face-centered tetragonal indium (100), 6.7 Å film
functional: WC
remark: doubtful: it includes the strain energy of another functional's geometry
surface energy γ: 0.49 J m-2
expt.: In (I4/mmm): mean surface energy 0.63 J/m² (generally measured just below the melting point)

monoclinic In4AlGaAs6 (Cm, no. 8)
functional: r²SCAN
atomic volume: 26.4 Å³ per atom